{"formula": "(2×1)-O/Mo(110) with 1/2 ML of O at 3-fold sites", "case": "reaction RuCp2 → C10H9Ru* + H* (by C-H scission, on the surface's metal atoms; RuCp2 = bis(cyclopentadienyl)ruthenium), in-plane cell area 1.12 nm²", "xc": "RPBE//r2SCAN+rVV10", "remark": "r2SCAN+rVV10 missed its lab check on barriers", "Ea from the adsorbed state [eV]": 1.28, "ETS − E(separated reactants) [eV]": 1.65}